{"compound": "Ag₄Cu", "space_group": "I4/m, #87", "method": "r²SCAN", "lattice constant a [Å]": 6.423, "lattice constant c [Å]": 3.925, "density [g/cm³]": 10.15, "mean distance to the nearest neighbour [Å]": 2.800, "shortest distance between two atoms [Å]": 2.800}
{"compound": "Co₃Ga", "space_group": "I4/mmm, #139", "method": "r²SCAN", "lattice constant a [Å]": 3.621, "lattice constant c [Å]": 7.056, "density [g/cm³]": 8.848, "mean distance to the nearest neighbour [Å]": 2.528, "shortest distance between two atoms [Å]": 2.528}